trigonal ordered In0.5Al0.5As (No. 156), (11-20)-oriented surface, thickness t = 12.4 Å by HSE06 -> calculated band gap 1.78 eV
In4GaPSb4 (Cm), (010) surface, 8.9 Å film by HSE06 -> calculated band gap 1.40 eV
HgSnBi2 (Fm-3m), (110) surface, 8.1 Å film by HISS+SOC -> calculated band gap 0.00 eV
ScRhCuAl (F-43m) by SG4 -> calculated band gap 0.00 eV
monoclinic FrVTe2 (No. 15), (001)-oriented surface, thickness t = 11.3 Å by HSE06 (remark: doubtful) -> calculated band gap 0.91 eV
monoclinic Tl2Pb2Se3 (No. 12), (110)-oriented surface, thickness t = 8.2 Å by HISS -> calculated band gap 1.99 eV
monoclinic La3Pd2Sn4 (No. 12), (010)-oriented surface, thickness t = 4.7 Å by PBEsol -> calculated band gap 0.00 eV
MgAl2GeN4 (I-42m), (100) surface, 6.8 Å film by PBEsol -> calculated band gap 0.00 eV
rhombohedral CaZn (No. 166), (11-20)-oriented surface, thickness t = 6.5 Å by HSE06 -> calculated band gap 0.00 eV
FrZnBi, (11-20) film, approximately 9 Å thick by HSE06 -> calculated band gap 1.22 eV
rhombohedral MoPd3 (No. 166), (11-20)-oriented surface, thickness t = 8.2 Å by HSE06 -> calculated band gap 0.00 eV
Ti2NbSi6 (C222), (001) surface, 19.7 Å film by BEEF-vdW -> calculated band gap 0.00 eV
monoclinic Sn6S2SeTe3 (No. 12), (010)-oriented surface, thickness t = 12.9 Å by LAK -> calculated band gap 0.84 eV
La5AgZn4, (110) film, about 8 Å thick, with Au for the outermost Ag by PBEsol -> calculated band gap 0.00 eV
RbHS (Cmcm) by HSE06 -> calculated band gap 4.15 eV
monoclinic Ba3Sr3ZrO8 (No. 12) by HSE06 -> calculated band gap 4.35 eV